AlTi5 [Cmmm, no. 65] by DFT (r2SCAN) -> first-neighbor distance r(Ti–Ti) 2.87 Å, distance between the nearest titanium and aluminum atoms 2.88 Å
C20H12N4NiS8 [P-1, no. 2] by hybrid DFT (HSE06) -> theoretical minimum vertical gap between the valence and conduction bands 0.57 eV